[PBEsol] bixbyite In2O3 (Ia-3), interstitial Ni, in the lowest form on its migration path (remark: the supercell may bias an open shell's anisotropy; not checked against measurements): lowest principal value of the elastic dipole tensor for q = +2, E_F = E_VBM (positive = expansive) = 5.8 eV, middle eigenvalue of the elastic dipole tensor, charge state +2, E_F at the valence band maximum (positive for lattice expansion) = 5.8 eV, maximum eigenvalue of the elastic dipole tensor P_ij for q = +2 and E_F = E_VBM (positive = expansive) = 9.1 eV
[LAK on r²SCAN geometries] amorphous indium gallium zinc oxide with an atomic ratio of In:Ga:Zn = 2:3:1, H atom (of a hydroxyl; nearest O at 0.980 and 1.90 Å; its O has In at 2.20 Å (which has 6 O), In at 2.24 Å (5 O), In at 2.26 Å (5 O)) at interstitial H (charge +1; as a hydroxyl; nearest metals Zn at 2.5 Å, Ga at 2.6 Å, In at 2.6 Å, In at 2.7 Å and In at 2.7 Å) (remark: such values missed their lab check, which had only other elements; a learned potential made the glass): ²H quadrupole coupling constant C_Q = 0.249 MHz, quadrupole asymmetry parameter η = 0.07
[r2SCAN] Mn at an Al site of the [1̄11] Σ7 (321) symmetric tilt grain boundary in RuAl with the CsCl structure, solute swapped for an Al atom 1.5 Å from the plane of the boundary, one per 1.00 nm² of boundary area (remark: not checked against measurements): segregation energy relative to a substitutional site in bulk RuAl (negative = favorable segregation) = -0.04 eV
[one-shot HSE06 on r²SCAN+rVV10 orbitals and geometries] substrate-free ZrO₂ film 6 cation layers thick, cut parallel to the (001) plane of the antipolar Pbca crystal, indexed on a 10.1 × 5.3 × 5.1 Å cell, clean surfaces, 1 Ti substituting for Zr per 53 Å² cell, dopants in the central layers (remark: not checked against measurements): E_sol vs. TiO₂ (rutile, consumed) and ZrO₂ (monoclinic, released) = 0.595 eV per Ti
[PBEsol] interfacial diffusion of Al at the Rh(111)/α-quartz SiO₂(0001) coincidence interface with O termination, near-coincidence 13:4 cell, rotated through 13.9°, SiO₂ layer under -1.5% and -1.5% in-plane strain (remark: the same calculation in r2SCAN missed its lab check; an idealized interface; metastable, as the host can rebuild around the defect): ΔE_seg (reference: most stable solute site in bulk Rh, negative = segregation favored) = -2.47 eV
[CCSD(T)//ωB97X-D3(BJ)] gas-phase dissociative electron attachment e⁻ + AcOtBu → tBu⁻ + OAc, parent molecule: tert-butyl acetate (remark: not checked against measurements): 0 K thermochemical limit for the reaction = 3.85 eV
[r²SCAN+rVV10] Ta(NMe2)5 adsorbed on hydroxylated hexagonal La2O3(0001), with 10.0 OH per nm², associative (non-dissociative) adsorption at 0.83 nm⁻² (remark: one of several forms of this termination; the surface is metastable, as it has a lower form; a bond of the surface opens): surface deformation energy = 1.00 eV, ΔE_def of the adsorbate = 0.98 eV, interaction term of the adsorption energy, with adsorbate and surface in their deformed geometries = -3.34 eV, nonlocal vdW term of the adsorption energy = -0.84 eV
[r²SCAN on HSE06 geometries] zincblende gallium phosphide (F4̄3m, No. 216), point defect Cu_Ga, charge -1, spin 1/2, about C1 symmetry, nucleus: Cu with 4 P at 2.29 to 2.30 Å, part of the defect and with the most spin (remark: not checked against measurements; rough, as it's sensitive to the k-mesh): ⁶³Cu NQCC (eQV_zz/h) = -47.4 MHz
[LAK on r²SCAN geometries] amorphous In-Ga-Zn oxide (In:Ga:Zn = 1:1:4), O atom (bonded to 1 In, 1 Ga and 2 Zn; 3.95 Å from the defect) at interstitial H (charge -1; as a hydroxyl; nearest metals Zn at 2.3 Å, Zn at 2.5 Å, Zn at 2.5 Å, Zn at 2.6 Å and Zn at 2.9 Å) (remark: such values missed their lab check; a learned potential made the glass; metals trap two of the electrons, and in HSE06 such forms are almost never as stable as charge +1; includes a lasting rearrangement of the glass): C_Q (e²qQ/h) of ¹⁷O = 1.90 MHz
[RPBE on r²SCAN+rVV10 geometries] a shorted capacitor of polar (Pca21) Hf0.5Zr0.5O2 (111) between Rh(111) electrodes, 6 cation planes thick, ordered alloy, fcc Rh strained to fit the film, abrupt single-domain model, polarization counted from cubic fluorite, with 1 O added for each outermost cation at its top interface (remark: not checked against measurements; such voltages were far off in lab checks, mostly with the wrong sign): top-minus-bottom electron barrier asymmetry at D = 0, expressed as a voltage = 0.60 V
[r²SCAN+rVV10] AlN(0001), with NH2 on three in four of the top Al atoms and NH3 on the rest, after adsorbing 1.0 HCl per nm², reaction HCl(g) → HCl(surface, split or whole), 1.00 nm² cell (remark: not checked against measurements; a rebuilt layer, which a real surface needn't reach; the polar slab has an unscreened field): integral reaction energy at this coverage, averaged from zero coverage = -1.46 eV
[r²SCAN+rVV10] non-crystalline MgSiO₃, reaction Si-O + HBr → Si-Br + H-O of one molecule with one Si-O bond, one reaction site chosen for a low transition state: 1.64 Å bond, attacked Si 4-fold coordinated by O, leaving O linked to 2 Si and 1 Mg, making angles of 124° and 130° with the bond (remark: a learned potential made the glass): computed HOMO–LUMO gap at Γ of the initial molecule-free cell = 4.46 eV, computed E_g (supercell, Γ, pre-reaction complex) = 4.47 eV, computed band gap E_g at Γ for the transition structure = 4.08 eV, computed cell bandgap at the Γ point after the reaction = 4.41 eV
[HSE06] O on Te's site beside O on Te's site across the layer in free-standing monolayer 2H-MoTe2 (remark: not checked against measurements): complex binding energy for neutral defects (> 0 is attractive) = 0.44 eV
[r²SCAN+rVV10 on rescaled rev-vdW-DF2 geometries] one ruthenium atom incorporated substitutionally on the silicon sublattice of TiSi₂ (C54 phase) 2.8 Å below the Si/Ti-terminated (131) surface, a < b < c setting, Ru relaxes off-site (remark: the same calculation in rev-vdW-DF2 missed its lab check on pure metals): E_sub (Ru replacing Si, solid Ru and Si as references) = 0.78 eV, seg. energy (ref. like site at depth 4.6 Å, negative favors this site) = -0.65 eV
[r2SCAN] Ge (Fd-3m) with O on 3.12% of the Ge sites (1.4×10²¹ cm⁻³), periodic array of neutral dopants, at the undoped r2SCAN lattice, site symmetry mm2, no spin-orbit coupling, conduction band edge taken at L (remark: not checked against measurements; the host is distorted throughout the cell; another form is close in energy, and other methods may prefer it; its carriers are neither clearly free nor bound): energy of the zone-centre electron valley measured from the conduction-band edge, without doping = -0.061 eV, conduction valley offset ΔE_Δ from the band edge at k/k_X = 0.81 in the undoped crystal = 0.346 eV, change in E_valley − E_c on doping for the conduction valley at k = 0.81 ΓX = -0.233 eV
[optB86b-vdW on r²SCAN geometries] tetragonal WSi₂ (tungsten disilicide) (I4/mmm, No. 139), zirconium diffusion by exchange with a vacancy, substituting for W, as a complex with a vacant W site (remark: not checked against measurements; may not be converged with the cell's size): impurity–vacancy binding energy (positive if attractive) = 0.08 eV
[rev-vdW-DF2] RuCl2(CO)3 adsorbed on Ru/Si-terminated CsCl-type RuSi(110) precovered with 16.5 Ru per nm², supercell area of 0.97 nm² (remark: the program warned about an electronic state; an adsorbed state may be short-lived; it may split as it lands): nearest-neighbor distance from adsorbate Ru to surface Ru = 2.68 Å, minimum bond length from adsorbed-species carbon to surface ruthenium = 2.04 Å, minimum bond length from adsorbed-species oxygen to surface ruthenium = 2.04 Å, minimum bond length from adsorbed-species chlorine to surface ruthenium = 2.30 Å, longest Ru-C bond length in the adsorbate = 2.02 Å, longest C-O bond length in the adsorbate = 1.28 Å
[rev-vdW-DF2//r²SCAN+rVV10] O₃/m-WO₃(001) (clean surface), associative (non-dissociative) adsorption at 0.92 nm⁻²: adsorption energy, negative when adsorption is favourable = -0.50 eV
[CCSD(T)//ωB97X-D3(BJ)] the gas-phase dissociation TeMePh → TeMe + Ph (remark: not checked against measurements): dissociation energy at 0 K = 2.70 eV
[LAK on r²SCAN geometries] amorphous indium gallium zinc oxide with an atomic ratio of In:Ga:Zn = 4:1:1, In atom (bonded to 5 O at 2.05 to 2.26 Å), pristine, quenched model 7 (remark: such values missed their lab check, which had only other elements; a learned potential made the glass): quadrupole coupling constant C_Q of ¹¹⁵In = -182 MHz
[HSE06 ΔSCF on r²SCAN+rVV10 geometries] β-Si₃N₄(0001) surface with 6.0 NH₂ and 6.0 NH groups per nm², C atom (in C4H12N2Sb; bonded to 3 H and N; one of 4 alike) of the adsorbed product of the step N-H* + Sb(NMe2)3 → N-Sb(NMe2)2* + HNMe2, at a coverage of 0.67/nm² (remark: not checked against measurements; the product may have lower forms; less sure, as electrons probably drifted into a level that the hole pulls down): core-level C 1s binding-energy shift (relative to C bonded to 3 H and N in gaseous Sb(NMe2)3) = -1.20 eV
[r²SCAN molecular dynamics] chlorine-terminated silicon (100) in the 2×1 reconstruction (one Cl at each end of every dimer), one impact of a neutral 75 eV Ar atom, impinging along the normal, 0.1 Å off the middle of the widest gap between top atoms, lateral distances 1.90 Å to Si sitting 1.2 Å below the top and 0.15 Å to Si sitting 2.5 Å below the top, 0 K slab, depths referenced to the host's top atom (positive below, negative above) (remark: one trajectory, not a mean): E_kin of the projectile at 21.3 fs = 73.74 eV, E_kin of the projectile at 24.7 fs = 71.63 eV, E_kin of the projectile at 33.9 fs = 18.90 eV, E_kin of the projectile at 44.3 fs = 1.71 eV, E_kin of the projectile at 187.4 fs = 0.02 eV, E_kin of the projectile at 355.4 fs = 0.04 eV
[transition-state theory on HSE06-D3(BJ)//r²SCAN+rVV10] α-cristobalite SiO2(101) with 4.9 single silanols per nm², reaction O-WCl4* + BEt3 → O-WEtCl3* + BEt2Cl (ligand swap with a co-reactant; following O-H* + WCl5 → O-WCl4* + HCl; the grafted W is bonded to one O and one OH of the surface), 1.63 nm² cell (remark: not checked against measurements; the reference surface relaxed to a lower form): common logarithm of the rate constant in s⁻¹ for the adsorbed reactant to cross the barrier at 100 °C = -1.4, common logarithm of the rate constant in s⁻¹ for the adsorbed reactant to cross the barrier at 200 °C = 1.5, common logarithm of the rate constant in s⁻¹ for the adsorbed reactant to cross the barrier at 300 °C = 3.4, common logarithm of the rate constant in s⁻¹ for the adsorbed reactant to cross the barrier at 400 °C = 4.7
[r²SCAN with half a core hole] amorphous indium zinc oxide with an atomic In:Zn ratio of 1:2, O atom (of a hydroxyl; neighbours Zn at 2.04 Å (which has 4 O), In at 2.16 Å (6 O), Zn at 2.20 Å (5 O); H at 0.974 Å; 0.97 Å from the defect) at interstitial H (charge +1; as a hydroxyl; nearest metals Zn at 2.4 Å, Zn at 2.5 Å, Zn at 2.5 Å, In at 2.6 Å and Zn at 2.6 Å), spectral broadening 1 eV, measured ZnO peak used as the energy calibration standard (remark: not checked against measurements; a learned potential made the glass): O K-edge absorption cross section at the 1st of 2 peaks = 1.45 Mb, O K-edge XAS peak cross-section (peak 2 of 2) = 0.96 Mb